Computed values

zincospiroffite (O₈Te₃Zn₂); r2SCAN; total magnetic moment per atom: 0.00 μ_B/atom
InAlO3 (space group P63/mmc); r2SCAN+rVV10; total magnetic moment per atom: 0.00 μ_B/atom
KNaEuNbO5 (space group P4/nmm); r2SCAN (remark: the magnetic order is undecided); total magnetic moment per atom: 0.67 μ_B/atom
yttrium rhodium germanide (Y₂Rh₃Ge) (space group R3̄m); r2SCAN; total magnetic moment per atom: 0.00 μ_B/atom
AcPtGe3 (space group I4mm); r2SCAN+rVV10; total magnetic moment per atom: 0.00 μ_B/atom
SbTe (space group P3̄m1); vdW-DF-cx; total magnetic moment per atom: 0.00 μ_B/atom
AlPSZn (space group R3m); r2SCAN; total magnetic moment per atom: 0.00 μ_B/atom
BFe₂Si₂Y₂ (space group C2/m); r2SCAN; total magnetic moment per atom: 0.00 μ_B/atom